Simulation summary

Task: estimate the DFT-PBEsol result for 6H-SiC (P63mc) (started as P63mc (form 2)).
Answer: energy relative to the P63mc (form 1) structure -0.26 meV/atom